DFT results

GaAs (gallium monoarsenide) in F-43m, cubic, Ge_As substitutional defect at a 90° Shockley partial with Ga core, Burgers vector 1/6⟨112⟩, line along ⟨110⟩, glide plane (111), core structure: glide set, with the double-period reconstruction, one defect per 16.0 Å of line by DFT-r2SCAN → distance from Ge to its nearest atom (at the core, charge +1) 2.40 Å, Löwdin charge of Ge (at the core, charge +1) -0.10 e, distance of its best site from the core's centre (charge +1) 0.4 Å, excess Voronoi volume of its best site in the clean core (charge +1) 2.2 %
added Ge atom in a-Ta2O5, charge state q = +4, lowest-energy site per supercell, averaged over supercells by DFT-r2SCAN (remark: this method missed its lab check; a learned potential made the glass) → distance from Ge to its nearest atom 1.76 Å
extra germanium atom in sp² amorphous BN, charge state q = +1, lowest-energy site per supercell, averaged over supercells by DFT-r2SCAN (remark: this method missed its lab check; the glass is a bond-switching model; the guest binds to a flaw of the glass in some cells) → distance from Ge to its nearest atom 1.94 Å